Calculated properties

FeOF (space group Pmn21) / r²SCAN+U / field gradient Vzz (F) -8.10 ×10²¹ V/m² / field gradient's asymmetry (F) 0.53
V14WAl (space group Cmmm, #65) / r2SCAN / electrons per atom (filled shells, V 3d) 4.0 / band centre from the Fermi level (filled shells, V 3d) -1.47 eV / electrons per atom (filled shells, W 5d) 5.2 / band centre from the Fermi level (filled shells, W 5d) -2.26 eV / electrons per atom (filled shells, Al 3p) 2.7 / band centre from the Fermi level (filled shells, Al 3p) -2.82 eV